{"formula": "rhombohedral Fe3Ce4B6", "sg": "R-3m", "xc": "DFT-r2SCAN", "B 2p orbital occupancy per atom": 2.4, "band center ε_2p − EF of occupied B states [eV]": -4.55}
{"formula": "tetragonal TiBa2Se2S2", "sg": "I4/mmm", "xc": "r2SCAN+rVV10", "shear modulus G [GPa]": 30.4, "Young's modulus [GPa]": 77.9, "transverse contraction ratio": 0.28, "ρ [g cm⁻³]": 4.87, "bulk modulus [GPa]": 59.2, "A^U": 0.59}
{"formula": "C28H16Cd2N4O8", "sg": "P-1", "xc": "r2SCAN + spin-orbit coupling", "valence-band spin splitting Δv [meV]": 0.00, "linear spin-splitting coefficient for holes [eV Å]": 0.00, "magnitude of the conduction-band spin splitting [meV]": 0.00, "conduction-band spin-splitting coefficient α [eV Å]": 0.00}
{"formula": "clinopyroxene FeCaGe2O6", "xc": "r2SCAN+U", "ΔHf [eV atom⁻¹]": -2.2}
{"formula": "Ni3Zn2Al2", "sg": "R-3m", "xc": "DFT-r2SCAN", "average partial charge on nickel by Bader partitioning [e]": -1.33, "average partial charge on zinc by Bader partitioning [e]": 0.16, "average partial charge on aluminum by Bader partitioning [e]": 1.85}
{"formula": "monoclinic CuBrCl4", "sg": "C2/c", "xc": "DFT-HSE06", "calculated band gap Eg [eV]": 1.2}
{"formula": "tetragonal CdCu2Yb5", "sg": "I4/mcm", "xc": "DFT-r2SCAN", "C11 [GPa]": 59.4, "C12 [GPa]": 32.7, "C13 [GPa]": 28.8, "C33 [GPa]": 50.6, "C44 [GPa]": 22.7, "C66 [GPa]": 21.0}
{"formula": "rhombohedral Fe8Ta3Ti", "sg": "R3m", "xc": "DFT-r2SCAN", "C11 [GPa]": 333, "C12 [GPa]": 121, "C13 [GPa]": 101, "C33 [GPa]": 333, "C44 [GPa]": 93.5, "C14 [GPa]": -17.3}
{"formula": "tetragonal CoRaCl4", "sg": "I41/amd", "xc": "DFT-HSE06", "largest unsigned sphere-projected magnetic moment among cobalt sites [Bohr magnetons]": 2.60}
{"formula": "monoclinic TaZr2MnO8", "sg": "C2/m", "xc": "r2SCAN+U", "E_VBM − E_VBM(opposite spin) [eV]": 0.40, "E_CBM(opposite spin) − E_CBM [eV]": 1.69}
{"formula": "monoclinic Cd2Ba2P3", "sg": "C2/m", "xc": "r2SCAN + spin-orbit coupling", "electronic band gap at the r2SCAN+SOC level [eV]": 0.50}
{"formula": "tetragonal ZnAgLaSr", "sg": "P4mm", "xc": "DFT-r2SCAN", "real dielectric function ε1(633 nm)": -8.1, "optical dielectric constant (imaginary part, 633 nm)": 12}